DFT results

1. hexagonal Gd2O3 (P-3m1), (11-20) surface, 7.4 Å film: EV93 valence band maximum below the vacuum level 3.5 eV
2. trigonal BeTlSbCl$_{6}$ (No. 143), nanosheet, number of layers: 1: r²SCAN+rVV10 cleavage energy E$_{cl}$ 0.4 J m⁻²
3. monoclinic ordered Hf$_{0.8}$Zr$_{0.2}$S$_{2}$ (No. 12): HSE06+D3 lattice constant a 13.59 angstrom, unit cell dimension b 3.625 angstrom, cell parameter along the c axis 13.92 angstrom, ρ$_{calc}$ 5.455 g/cm³, mean nearest-neighbour (NN) spacing 2.533 angstrom, conventional unit cell angle β 91.94 degrees
4. monoclinic Sc$_{2}$InN$_{3}$ (No. 15), neutral indium-on-scandium antisite (site 2 of 2), 36-atom cell, chemical potentials of the pure elements: DFT-r2SCAN formation enthalpy 4.6 eV
5. four-layer hexagonal BaRuO$_{3}$, calcium on the barium site (site 1 of 2), 1 in every 8 substituted: DFT-PBEsol density of states within about 0.4 eV of the Fermi energy 0.608 states/eV per atom
6. tetragonal Fe$_{3}$Al$_{4}$(100) surface (No. 139), 5.9 Å thick film: DFT-PBEsol mean nearest-neighbour (NN) spacing 2.422 angstrom, film thickness t from the outermost nuclear positions 5.245 angstrom, minimum distance between any two atoms 2.324 angstrom
7. Cd4ZnS4Te (C2): DFT-PBEsol orientationally averaged effective hole mass (harmonic average) 0.513 m0
8. Pb5SSe2Te2 (C2/m), (010) surface, 4.4 Å film: DFT-r2SCAN valence band maximum below the vacuum level 4.8 eV
9. tetragonal Ca$_{2}$RuNiGe$_{2}$ (No. 115), iridium on the ruthenium site, 1 in every 4 substituted: MACE-MPA-0 (machine-learned potential) substitution energy -0.3 eV
10. cubic Li$_{3}$LaNb$_{4}$O$_{12}$ (No. 204): PBEsol+DMFT largest persistent d-electron local moment in the paramagnet 0.126 μ_B, instantaneous d-shell moment (maximum over sites) 1.415 μ_B
11. tetragonal MgTiZn$_{6}$ (No. 123), neutral missing magnesium atom, calculated in a cell of 32 atoms: DFT-r2SCAN density of states within about 0.4 eV of the Fermi energy 0.560 states/eV per atom
12. In3GaP2Sb2 (R3m), (11-20) surface, 4.3 Å film: DFT-r2SCAN valence band maximum below the vacuum level 5.3 eV